Computed values

The reaction O-H* + Hf(MeCp)2Me(OMe) → O-Hf(MeCp)2(OMe)* + CH4 (Hf(MeCp)2Me(OMe) = methoxo(methyl)bis(methylcyclopentadienyl)hafnium) at a full inhibitor layer of acetylacetone (enol) (bound by Hacac + OH* → C5H7O2* + H2O; 3.3 per nm²) on amorphous HfO₂ film surface with an areal OH density of 6.7/nm² (1.19 nm² of surface per supercell) was studied in r2SCAN+rVV10 (remark: not checked against measurements; a surface atom is drawn up, over an unknown barrier; one patch of a glass that a learned potential made), where its reaction energy (from the separated reactants to the adsorbed products) equals 0.17 eV. two hydrogen atoms substituting for one oxygen atom in a low-density amorphous InGaZnO₄ model (5.53 g/cm³) (mean across sites) was studied in HSE06 (relaxed in HSE06) (remark: a learned potential made the glass; not checked against measurements), where its reaction energy per H of filling the vacancy from H2 gas (negative if favourable) (charge 0 when empty and 0 when filled, Fermi level at the conduction band minimum) equals 0.15 eV and its reaction energy per H of filling the vacancy from H2 gas (negative if favourable) (charge +2 when empty and 0 when filled, Fermi level at the conduction band minimum) equals 0.05 eV. Within PBEsol, the band of the bend of OH bonded to two Al (the 2nd highest in wavenumber of 4 such; 2 modes per cell) at the reacting site before the step O-H* + SiMe3Cl → O-SiMe3* + HCl on OH-terminated α-Al₂O₃(0001) with 15.3 bridging OH nm⁻² (computational cell 1.4 nm² in area) (remark: not checked against measurements) is found to have an infrared intensity (per cell, field normal to the surface) of 10 km/mol. The initial uptake of (2,4-dimethylpentadienyl)(ethylcyclopentadienyl)ruthenium with no inhibitor on clean Ru(0001) vs. amorphous SiO₂ with 4.1 OH/nm² (gas-phase precursor at a pressure of 10 Pa) was studied in transition-state theory on optB88-vdW//r2SCAN+rVV10 (no better than guessing on published processes) (remark: r2SCAN+rVV10 missed its lab check on sticking probabilities; first steps on ideal surfaces, not a film's selectivity; one patch of a glass that a learned potential made; the limits are for a further step that takes 1 s or no time; the slab has a lower form; this approach missed its lab check on selectivity; uptake on Ru(0001) may be too high; uptake on SiO2 is rough), where its lower limit of log10 of the uptake rate on Ru(0001) over that on SiO2 (150 °C) equals 0.0 and its upper limit of log10 of the uptake rate on Ru(0001) over that on SiO2 (150 °C) equals 4.3. Within binary-encounter-Bethe (BEB) theory on Hartree-Fock orbitals with an ωB97M-V threshold, gaseous SiMe3(OCH2CF3) (name: trimethyl(2,2,2-trifluoroethoxy)silane) (remark: not checked against measurements) is found to have a total electron-impact ionization cross section at 12 eV of 0.226 Å², a total electron-impact ionization cross section at 15 eV of 1.04 Å², a total electron-impact ionization cross section at 20 eV of 4.36 Å², a total electron-impact ionization cross section at 30 eV of 10.4 Å², a total electron-impact ionization cross section at 50 eV of 16.4 Å² and a total electron-impact ionization cross section at 70 eV of 18.3 Å². Within PBEsol ΔSCF on HSE06 geometries, an N atom (bonded to 3 Si at 1.70 to 1.79 Å; 3.4 Å from the defect's centre; 3.7 Å into the amorphous Si3N4 from the interface) at a Si dangling bond (backed by two N and one O) (charge 0; spin moment 1 μB; 0.7 Å into the amorphous Si3N4 from the interface) in a stack of layer of SiO₂ on top of Si₃N₄ (remark: atoms' shifts narrowly missed their lab check; one small model of the interface) is found to have an initial-state part of the N 1s shift (relative to the same atom without the defect) of 0.01 eV and a final-state (screening) part of the N 1s shift (relative to the same atom without the defect) of -0.01 eV. Within unimolecular rate theory on PBE0-D3(BJ), gaseous AlH(CH3)2 (partial pressure 10 Pa in 100 Pa of N₂) (remark: the same calculation in ωB97M-V missed its lab check on main-group rates; faster routes may be missing) is found to have a log10 of the total one-step unimolecular decomposition rate in s⁻¹ (100 °C) of -30.8, a log10 of the total one-step unimolecular decomposition rate in s⁻¹ (200 °C) of -19.9, a log10 of the total one-step unimolecular decomposition rate in s⁻¹ (300 °C) of -12.5, a log10 of the total one-step unimolecular decomposition rate in s⁻¹ (400 °C) of -7.8 and a temperature at which the total one-step unimolecular decomposition rate reaches 0.01 s⁻¹ of 600 °C. A Zn atom (with a share of the trapped electrons; neighbours O at 1.96, 2.09 and 2.19 Å; nearest metal Ga at 2.57 Å; 1.72 Å from the defect) at an O vacancy (charge 0; the missing O was bonded to 1 In, 1 Ga and 2 Zn; nearest metals Ga at 1.6 Å, Zn at 1.7 Å, In at 2.4 Å, Zn at 2.6 Å and Zn at 3.3 Å) in amorphous indium gallium zinc oxide with an atomic ratio of In:Ga:Zn = 1:1:4 was studied in r2SCAN (remark: a learned potential made the glass), where its gain of s electrons in the atom's sphere (relative to the same atom without the defect) equals 0.06. Within transition-state theory on optB88-vdW//r2SCAN+rVV10, tricarbonyl(1,3-cyclohexadiene)ruthenium adsorbed on a full inhibitor layer of ethanol (bound by EtOH → C2H5O* + ½ H2; 5.7 per nm²) on bare Ru(0001) slab (1.57 nm² of surface per supercell) (remark: not checked against measurements; it binds more strongly between the inhibitors; rates may be too high at low temperature; with estimated vibrations) is found to have a log10 of the rate constant of molecular desorption in s⁻¹ (150 °C) of 12.1. oxygen vacancy near the a-SiO₂/a-InGaZnO₄ interface (site in the amorphous SiO₂ film, 1.6 Å off interface 1, bonds to 2 silicon and 1 zinc) was studied in HISS (remark: one site in one model; a metastable level in HSE06; a nearby site is lower; a lower state of another sort isn't counted; the same calculation in HSE06 missed its lab check), where its transition level above valence band of amorphous InGaZnO4 (+1/0) equals 1.82 eV. Within scalar-relativistic r2SCAN, a two-atom system of uncharged Pd and Cd in free space (lowest-energy state found, separate α and β spatial orbitals) is found to have a net number of unpaired spins (0.4 Å apart) of 6, a net number of unpaired spins (0.45 Å apart) of 4, a net number of unpaired spins (0.5 Å apart) of 6, a net number of unpaired spins (0.6 Å apart) of 0.00, a net number of unpaired spins (0.7 Å apart) of 0.00 and a net number of unpaired spins (0.8 Å apart) of 0.00. Within r2SCAN ΔSCF, an O atom (bonded to 4 Hf at 2.14 to 2.81 Å and 1 Ta at 2.16 Å; 2.0 Å into the amorphous HfO2 from the electrode's outer plane) in a stack of TaN(001)/a-HfO₂/TaN(001) MIM structure (remark: atoms' shifts narrowly missed their lab check; one small model of the interface; the shift's zero is unsure by a few tenths of an eV) is found to have a core-level O 1s binding-energy shift (relative to the mean line 3 to 5.5 Å from the metal in the amorphous HfO2) of -0.37 eV. Within HSE06, D022-TiGa₃ (remark: not checked against measurements) is found to have a ballistic conductance per area (across the (001) plane) of 0.491 ×10¹⁵ S/m², a ballistic conductance per area (across the (100) plane) of 0.540 ×10¹⁵ S/m², a ballistic conductance per area (across the (110) plane) of 0.498 ×10¹⁵ S/m², a ballistic conductance per area (across the (101) plane) of 0.543 ×10¹⁵ S/m², a ballistic conductance per area (across the (111) plane) of 0.501 ×10¹⁵ S/m² and a ballistic conductance per area (mean over all planes) of 0.519 ×10¹⁵ S/m². A Fe atom occupying a C lattice site (Fe_{C}) in zinc blende SiC (spin-1/2 defects of charge +1 at 1×10²⁰ cm⁻³, off-site Fe in a vacancy-interstitial-type geometry, free-carrier scattering omitted) was studied in PBEsol (partly with r2SCAN force constants) + T-matrix and Boltzmann transport (remark: the same calculation in r2SCAN missed its lab check on dopants that give free carriers; the defect's scattering is probably a little low; leaves out scattering by the defect's spin or reorientation; may not be converged in the phonon mesh; from a small supercell, whose images affect the defect strongly; rough, as it relaxed to another structure than r2SCAN's; that move may be an artifact of one k-point; sensitive to a small gap between the defect's levels), where its lattice thermal conductivity at 300 K (with only the defect's force-constant change) equals 176 W/(m K). the gas-phase reaction SnCl3(hfac) → SnCl3 + hfac (hfac: hexafluoroacetylacetonato) was studied in a collision-limit estimate on CCSD(T)//PBE0-D3(BJ) (remark: not checked against measurements), where its log10 of an upper bound on the high-pressure rate constant in s⁻¹ (200 °C) equals -12.2, its log10 of an upper bound on the high-pressure rate constant in s⁻¹ (300 °C) equals -6.4 and its log10 of an upper bound on the high-pressure rate constant in s⁻¹ (400 °C) equals -2.3. Within r2SCAN, an O atom (bonded to 3 In and 1 Ga; 3.38 Å from the defect) at an O vacancy holding one H (charge -1; as H on metal; the missing O was bonded to 2 In, 1 Ga and 1 Zn; nearest metals Zn at 1.9 Å, Ga at 2.0 Å, In at 2.1 Å, In at 2.4 Å and Ga at 3.4 Å) in amorphous In-Ga-Zn oxide (In:Ga:Zn = 3:1:2) (remark: such values missed their lab check; a learned potential made the glass; it may ionize in a larger cell; metals trap two of the electrons, and in HSE06 such forms are almost never as stable as charge +1) is found to have a quadrupole coupling C_Q of ¹⁷O of -2.96 MHz and a field-gradient asymmetry η of 0.63. Within detailed balance with unit sticking on optB88-vdW//rev-vdW-DF2, WO2Cl adsorbed on W(110) (remark: the same calculation in rev-vdW-DF2 missed its lab check on binding energies) is found to have a log10 of the desorption rate constant in s⁻¹ (200 °C) of -36.8, a log10 of the desorption rate constant in s⁻¹ (300 °C) of -27.2 and a log10 of the desorption rate constant in s⁻¹ (400 °C) of -20.4. A surface Mo atom (bonded to O and 10 Mo, and to Cl of the adsorbate; 1.1 Å below the adsorbate-free surface's top heavy atom) beside intact adsorbed AlMe2Cl on Mo(110)-(2×1) with 0.5 ML of O in threefold hollow sites (at a coverage of 0.89/nm²) was studied in r2SCAN ΔSCF on r2SCAN+rVV10 geometries (remark: its lab check passed, but had no case like this; at best metastable, as a reacted form is lower), where its core-level Mo 3d5/2 binding energy (from the Fermi level, calibrated to one measured line) equals 228.19 eV, its core-level Mo 3d5/2 binding-energy shift (relative to the substrate's own line) equals 0.29 eV, its initial-state part of the Mo 3d5/2 shift (relative to the substrate's own line) equals 0.43 eV and its final-state (screening) part of the Mo 3d5/2 shift (relative to the substrate's own line) equals -0.14 eV. The ligand transfer F* + SiCl4 → Cl* + SiFCl3, which hands Cl to a top Al atom (originally bonded to 4 F and 2 O) on non-crystalline AlOF (periodic surface cell, 1.39 nm² in area) was studied in HSE06-D3(BJ)//r2SCAN+rVV10 (remark: not checked against measurements; one site of one small amorphous model; the starting site has a lower form), where its adsorption energy before reaction (negative if bound) equals -0.60 eV, its reaction energy (from the separated reactants to the separated products) equals -0.24 eV, its reaction energy (from the separated reactants to the adsorbed products, before desorption) equals -1.00 eV and its desorption energy of the gaseous product equals 0.76 eV. Within rev-vdW-DF2//r2SCAN+rVV10, the reaction H* + H* → H2(g) (recombinative desorption) at two neighbouring top atoms (Ga-H and Ga-H) on H-covered GaN(0001), with one Si atom in the nearest like top site that isn't bonded to the site (H on three top atoms in four, 1.05 nm² cell) (remark: r2SCAN+rVV10 missed its lab check on barriers) is found to have an activation barrier of 1.82 eV and a reverse barrier (from the adsorbed products) of 0.07 eV. The recoil ejection of SiCl from the surface of Si(100)(2×1) with H–Si–Si–H dimers after replacement of H by Cl to a coverage of 3.4 × 10¹⁴ atoms/cm² (entire SiCl fragment knocked perpendicularly away from the surface, initially held by 3 Si–Si bonds with its Si atom 1.96 Å lower than the highest atom, lateral cell area 1.18 nm², 0 K) was studied in PBEsol on r2SCAN geometries (remark: the same calculation in r2SCAN missed its lab check on differences between elements' cohesive energies), where its frozen-atom removal energy (to take neutral SiCl far away with every atom frozen) equals 6.25 eV. Within PBEsol, Co replacing Al at the coincidence heterointerface of CoAl(110) and the Si-terminated (111) face of 3C-SiC (one antisite in an interface area of 0.90 nm², surface-cell ratio 8:11, relative rotation 12.4°, mismatch accommodated in SiC (3.1%, -3.3%)) (remark: not checked against measurements; an idealized interface, with no sites tried inside the SiC; the host has moments that may be an artifact; the interface was relaxed in a higher electronic state) is found to have a segregation energy from a substitutional site in bulk CoAl (negative if bound) (most stable site) of -0.67 eV. Within (RPA+rSE)@PBEsol//r2SCAN+rVV10, the reaction HF(g) → HF(surface, split or whole) on rearranged form of amorphous SiO2 with OH, after adsorbing 1.4 HF per nm² (1.45 nm² cell) (remark: not checked against measurements; a rebuilt layer, which a real surface needn't reach; one patch of a glass that a learned potential made) is found to have a mean reaction energy (from zero up to this coverage) of -1.02 eV. perovskite SrTiO3 with 1 Ga for Ti and 1 Ta for Ti in 4 formula units (lowest arrangement found, stress-free, space group P4/m, pseudocubic axes a ≤ b ≤ c) was studied in LDA (remark: not checked against measurements), where its lattice constant a equals 3.855 Å, its lattice constant b equals 3.855 Å, its lattice constant c equals 3.915 Å, its volume per formula unit equals 58.18 Å³ and its mean bond angle at the anions that join octahedra equals 171.0 degrees. an isolated pair of neutral Co and Pb atoms (lowest electronic state found, relative to the separate atoms) was studied in scalar-relativistic Hartree-Fock (remark: not checked against measurements), where its interaction energy (0.8 Å apart) equals 487.5 eV and its interaction energy (0.9 Å apart) equals 304.7 eV. aqueous-phase Si–N bond cleavage by H2O, assisted by H₃PO₄, at the Si(OH)₂-NH linkage of the ring Si(OH)₂NH(SiH₂NH) (cluster model of silicon nitride) (1 M etchant, 3 more waters treated explicitly, associative channel) was studied in LC-ωPBE-D3(BJ)/SMD//B3LYP-D4 (remark: this method missed its lab check; ωB97M-V's Si-N barriers are far below those from measured etch rates), where its Gibbs energy barrier at 25 °C (largest rise from the reactants or any minimum reached first) equals 12.5 kJ/mol and its log10 of the Eyring rate per bond in s⁻¹ (25 °C, 1 mol/L of etchant) equals 10.6. A Ga atom (bonded to 4 O; 3.54 Å from the defect) at an O vacancy holding one H (charge -1; as H on metal; the missing O was bonded to 3 Ga; nearest metals Ga at 1.5 Å, Ga at 1.6 Å, Ga at 2.1 Å, Ga at 2.7 Å and Ga at 3.4 Å) in amorphous indium gallium zinc oxide with an atomic ratio of In:Ga:Zn = 1:4:1 was studied in HSE06 on r2SCAN geometries (remark: such values missed their lab check; a learned potential made the glass; metals trap two of the electrons, and in HSE06 such forms are almost never as stable as charge +1), where its quadrupole coupling C_Q of ⁷¹Ga equals 17.6 MHz. Within harmonic transition-state theory on RPBE//rev-vdW-DF2, the adsorbed-state dissociation Cu(CH₃N(CH₃)CH₂CH(CH₂)O)* → Cu* + CH₃N(CH₃)CH₂CH(CH₂)O* on θ-CuAl₂(001) terminated by Al is found to have a log10 of the forward rate constant in s⁻¹ (200 °C) of 6.0, a log10 of the forward rate constant in s⁻¹ (300 °C) of 7.1 and a log10 of the forward rate constant in s⁻¹ (400 °C) of 7.9. Within binary-encounter-Bethe (BEB) theory on Hartree-Fock orbitals with an ωB97M-V threshold, gaseous AsBr3 (name: arsenic tribromide) (remark: not checked against measurements) is found to have a total electron-impact ionization cross section at 100 eV of 14.0 Å², a total electron-impact ionization cross section at 200 eV of 10.4 Å², a total electron-impact ionization cross section at 500 eV of 5.79 Å² and a total electron-impact ionization cross section at 1000 eV of 3.43 Å². Within HSE06 ΔSCF on r2SCAN+rVV10 geometries, a Hf atom (in Cl3Hf; bonded to 3 Cl, and to 3 O of the surface) of the adsorbed product of the step O-H* + HfCl4 → O-HfCl3* + HCl on hydroxylated monoclinic ZrO2(001), with 7.5 bridging OH per nm² (coverage 0.93 per nm²) (remark: its lab check passed, but had no case like this; its calibration, in a metal, may not carry over; the product may have lower forms; less sure for a transition metal in a compound) is found to have a core-level Hf 4f7/2 binding energy (from the vacuum level of the adsorbate-free surface, calibrated to one measured line) of 21.82 eV. Interstitial Ru in anatase TiO2 (space group I41/amd) was studied in HSE06 + a hydrogenic model with r2SCAN's band mass (remark: a lower state may be missing; less sure for a partly filled d or f shell; the host's gap is unsure; this method missed its lab check), where its transition level above valence band (+2/+1) equals 3.67 eV, its transition level below conduction band (+2/+1) equals 0.02 eV, its transition level above valence band (+1/0) equals 3.68 eV and its transition level below conduction band (+1/0) equals 0.00 eV. the gas-phase dissociative ionization e⁻ + Ir(MeCp)2 → Ir(MeCp)⁺ + MeCp + 2 e⁻ was studied in r2SCAN-D4//ωB97X-D3(BJ) (remark: not checked against measurements), where its thermochemical threshold energy at 0 K equals 10.82 eV.